DFT results

C at a vacancy of Cu near Cu on Al's site in Cu₃Al in Pmmn, No. 59 (in the setting with a < b) was studied in r²SCAN (remark: not checked against measurements), where its formation energy relative to that of interstitial C next to a vacancy of Al equals -0.28 eV.